underdense amorphous InGaZnO₄ of density 4.75 g/cm³, metal with a share of the trapped electrons at an O vacancy (charge 0) by HSE06 ΔSCF on r2SCAN geometries (remark: not checked against measurements; a learned potential made the glass; some sites aren't minima in HSE06; some sites include a lasting rearrangement of the glass) → In 3d core-level binding energy shift relative to the In average in the defect-free film (maximum over 32 sites where the atom is In) 0.29 eV, site-to-site variation (1σ) in the In 3d core-level shift across the 32 sites where the atom in question is In 0.37 eV, In 3d BE shift vs. the defect-free film's In mean (average of the 15 sites with 3 O as bonded neighbors) -0.20 eV, In 3d BE shift vs. the defect-free film's In mean (average of the 15 sites with 4 O as bonded neighbors) -0.36 eV